Calculated properties

| compound | case | method | remark | total EI cross section (12 eV) [Å²] | total EI cross section (15 eV) [Å²] | total EI cross section (20 eV) [Å²] | total EI cross section (30 eV) [Å²] | total EI cross section (50 eV) [Å²] | total EI cross section (70 eV) [Å²] |
|---|---|---|---|---|---|---|---|---|---|
| gaseous Zn(OH)2 | name: dihydroxozinc | binary-encounter-Bethe (BEB) theory on Hartree-Fock orbitals with an ωB97M-V threshold | not checked against measurements | 0.0942 | 0.638 | 1.78 | 3.63 | 5.52 | 6.24 |
| gaseous CF3 | name: trifluoromethyl radical | binary-encounter-Bethe (BEB) theory on Hartree-Fock orbitals with an ωB97M-V threshold | not checked against measurements | 0.0319 | 0.127 | 0.329 | 1.49 | 3.07 | 3.84 |
| gaseous InClBr2 | name: dibromochloroindium | binary-encounter-Bethe (BEB) theory on Hartree-Fock orbitals with an ωB97M-V threshold | not checked against measurements | 0.181 | 2.24 | 5.88 | 10.1 | 13.4 | 13.9 |
| gaseous P(CF3)2 | name: bis(trifluoromethyl)phosphorus | binary-encounter-Bethe (BEB) theory on Hartree-Fock orbitals with an ωB97M-V threshold | not checked against measurements | 0.103 | 0.480 | 1.41 | 4.46 | 8.23 | 9.88 |
| gaseous CaCl2 | name: calcium dichloride | binary-encounter-Bethe (BEB) theory on Hartree-Fock orbitals with an ωB97M-V threshold | not checked against measurements | 0.396 | 2.39 | 5.13 | 8.12 | 10.1 | 10.1 |
| gaseous AuCl(PF3) | name: chloro(trifluorophosphine)gold | binary-encounter-Bethe (BEB) theory on Hartree-Fock orbitals with an ωB97M-V threshold | not checked against measurements; Hartree-Fock's electronic state may differ from DFT's | 0.479 | 1.67 | 3.98 | 7.87 | 11.7 | 12.9 |
| gaseous ZrCl2(OMe)2 | name: dichlorodimethoxozirconium | binary-encounter-Bethe (BEB) theory on Hartree-Fock orbitals with an ωB97M-V threshold | not checked against measurements; Hartree-Fock's electronic state may differ from DFT's | 0.282 | 2.04 | 5.90 | 11.7 | 16.7 | 18.1 |
| gaseous MnOF2 | name: difluorooxomanganese | binary-encounter-Bethe (BEB) theory on Hartree-Fock orbitals with an ωB97M-V threshold | not checked against measurements; its ionization threshold is unsure; Hartree-Fock's electronic state may differ from DFT's | 0.00505 | 0.0709 | 0.622 | 2.31 | 4.24 | 5.11 |
| gaseous SF5Br | name: bromopentafluorosulfur | binary-encounter-Bethe (BEB) theory on Hartree-Fock orbitals with an ωB97M-V threshold | not checked against measurements | 0.0905 | 0.777 | 2.00 | 4.95 | 8.32 | 9.67 |
| gaseous InCl3(CO) | name: carbonyltrichloroindium | binary-encounter-Bethe (BEB) theory on Hartree-Fock orbitals with an ωB97M-V threshold | not checked against measurements | 0.128 | 1.81 | 5.22 | 9.91 | 14.0 | 15.0 |
| gaseous CF3CH2 | name: 2,2,2-trifluoroethyl radical | binary-encounter-Bethe (BEB) theory on Hartree-Fock orbitals with an ωB97M-V threshold | not checked against measurements | 0.0709 | 0.225 | 0.782 | 2.69 | 4.99 | 5.97 |
| gaseous Si(CF3)3 | name: tris(trifluoromethyl)silicon | binary-encounter-Bethe (BEB) theory on Hartree-Fock orbitals with an ωB97M-V threshold | not checked against measurements | 0.124 | 0.363 | 1.22 | 5.16 | 10.4 | 12.8 |
| gaseous c-C4H8 | name: cyclobutane | binary-encounter-Bethe (BEB) theory on Hartree-Fock orbitals with an ωB97M-V threshold | not checked against measurements | 0.229 | 1.25 | 3.49 | 6.96 | 9.89 | 10.5 |
| gaseous N2H2 | name: diazene | binary-encounter-Bethe (BEB) theory on Hartree-Fock orbitals with an ωB97M-V threshold | not checked against measurements | 0.169 | 0.488 | 1.20 | 2.46 | 3.67 | 4.04 |
| gaseous C2HF | name: fluoroacetylene | binary-encounter-Bethe (BEB) theory on Hartree-Fock orbitals with an ωB97M-V threshold | not checked against measurements | 0.143 | 0.708 | 1.48 | 2.89 | 4.28 | 4.71 |
| gaseous BHBr2 | name: dibromoborane | binary-encounter-Bethe (BEB) theory on Hartree-Fock orbitals with an ωB97M-V threshold | not checked against measurements | 0.256 | 1.65 | 4.19 | 7.34 | 9.55 | 9.75 |
| gaseous SO | name: sulfur monoxide | binary-encounter-Bethe (BEB) theory on Hartree-Fock orbitals with an ωB97M-V threshold | not checked against measurements | 0.178 | 0.589 | 1.44 | 2.83 | 4.05 | 4.39 |
| gaseous GeF2I2 | name: difluorodiiodogermane | binary-encounter-Bethe (BEB) theory on Hartree-Fock orbitals with an ωB97M-V threshold | not checked against measurements | 0.593 | 2.60 | 5.65 | 9.78 | 12.8 | 13.3 |
| gaseous P(CF3)3 | name: tris(trifluoromethyl)phosphine | binary-encounter-Bethe (BEB) theory on Hartree-Fock orbitals with an ωB97M-V threshold | not checked against measurements | 0.0428 | 0.346 | 1.24 | 5.17 | 10.4 | 12.9 |
| gaseous Mn(O2CH)2 | name: bis(formato)manganese | binary-encounter-Bethe (BEB) theory on Hartree-Fock orbitals with an ωB97M-V threshold | not checked against measurements; Hartree-Fock's electronic state may differ from DFT's | 0.206 | 0.905 | 2.67 | 6.21 | 9.83 | 11.2 |
| gaseous ScCl3(SMe2) | name: trichloro(dimethyl sulfide)scandium | binary-encounter-Bethe (BEB) theory on Hartree-Fock orbitals with an ωB97M-V threshold | not checked against measurements; Hartree-Fock's electronic state may differ from DFT's | 0.185 | 2.57 | 7.58 | 14.4 | 19.9 | 20.9 |
| gaseous TiCl3(O2CH) | name: trichloro(formato)titanium | binary-encounter-Bethe (BEB) theory on Hartree-Fock orbitals with an ωB97M-V threshold | not checked against measurements; Hartree-Fock's electronic state may differ from DFT's | 0.0643 | 1.09 | 4.51 | 9.54 | 14.1 | 15.3 |
| gaseous W(tBu)F5 | name: (tert-butyl)pentafluorotungsten | binary-encounter-Bethe (BEB) theory on Hartree-Fock orbitals with an ωB97M-V threshold | not checked against measurements; Hartree-Fock's electronic state may differ from DFT's | 0.167 | 0.623 | 2.93 | 8.57 | 14.4 | 16.6 |
| gaseous (CH2SiH3)2 | name: 1,4-disilabutane | binary-encounter-Bethe (BEB) theory on Hartree-Fock orbitals with an ωB97M-V threshold | not checked against measurements | 0.273 | 1.70 | 5.06 | 9.84 | 13.2 | 13.6 |
| gaseous SnO2 | name: tin dioxide | binary-encounter-Bethe (BEB) theory on Hartree-Fock orbitals with an ωB97M-V threshold | not checked against measurements | 0.137 | 0.832 | 2.31 | 4.31 | 6.01 | 6.49 |
| gaseous YCl3(OMe2) | name: trichloro(dimethyl ether)yttrium | binary-encounter-Bethe (BEB) theory on Hartree-Fock orbitals with an ωB97M-V threshold | not checked against measurements; Hartree-Fock's electronic state may differ from DFT's | 0.141 | 2.58 | 7.04 | 13.3 | 18.5 | 19.6 |
| gaseous ZnMe(hfac) | name: (hexafluoroacetylacetonato)(methyl)zinc | binary-encounter-Bethe (BEB) theory on Hartree-Fock orbitals with an ωB97M-V threshold | not checked against measurements | 0.347 | 1.15 | 3.45 | 9.20 | 15.9 | 18.7 |
| gaseous VF3 | name: vanadium trifluoride | binary-encounter-Bethe (BEB) theory on Hartree-Fock orbitals with an ωB97M-V threshold | not checked against measurements; Hartree-Fock's electronic state may differ from DFT's | 0.0275 | 0.0912 | 0.618 | 2.37 | 4.28 | 5.17 |
| gaseous ICl2 | name: iodine dichloride | binary-encounter-Bethe (BEB) theory on Hartree-Fock orbitals with an ωB97M-V threshold | not checked against measurements; its ionization threshold is unsure | 0.282 | 1.62 | 4.47 | 7.96 | 10.6 | 10.9 |
| gaseous AlH3(OH2) | name: aquatrihydridoaluminium | binary-encounter-Bethe (BEB) theory on Hartree-Fock orbitals with an ωB97M-V threshold | not checked against measurements | 0.521 | 1.62 | 3.27 | 5.37 | 6.69 | 6.78 |
| gaseous SiF2 | name: silicon difluoride | binary-encounter-Bethe (BEB) theory on Hartree-Fock orbitals with an ωB97M-V threshold | not checked against measurements | 0.0964 | 0.453 | 1.04 | 2.46 | 3.83 | 4.32 |
| gaseous Li(O2CH) | name: (formato)lithium | binary-encounter-Bethe (BEB) theory on Hartree-Fock orbitals with an ωB97M-V threshold | not checked against measurements | 0.118 | 0.685 | 1.80 | 3.68 | 5.44 | 6.02 |